Computed values

formula	space group	method	result	measured
cubic CrF3	Fd-3m, cubic	r2SCAN+U	largest local spin moment inside an integration sphere 2.40 μB	CrF3 (rhombohedral VF3 type, R-3c): ordered moment = 3 μB (for Cr, neutron diffraction)
orthorhombic BiMnGaO5	Pbam, orthorhombic	r2SCAN+U	largest local spin moment inside an integration sphere 2.60 μB; avg. spin splitting (VBM − 1 eV to VBM) 0.017 eV; mean spin-splitting energy over the first 1 eV of the unoccupied bands 0.012 eV; total energy of the lowest non-AM ordering minus that of the lowest AM ordering 0.1 meV per magnetic atom	-
hexagonal Hf6Zr2Fe	P-62m, hexagonal	DFT-r2SCAN	largest local spin moment inside an integration sphere 1.13 μB	-
rhombohedral Sc4CoNi2Zn	R-3m, rhombohedral	DFT-r2SCAN	largest local spin moment inside an integration sphere 1.35 μB	-
monoclinic MnCu6Zn	C2/m, monoclinic	DFT-r2SCAN	largest local spin moment inside an integration sphere 3.84 μB	-
monoclinic PuNbO4	C2/c, monoclinic	r2SCAN+U	largest local spin moment inside an integration sphere 4.45 μB	-
VCrRu	P4/nmm	DFT-r2SCAN	largest local spin moment inside an integration sphere 2.00 μB	-
VPt12Zn3	P4/mmm	DFT-r2SCAN	largest local spin moment inside an integration sphere 1.19 μB	-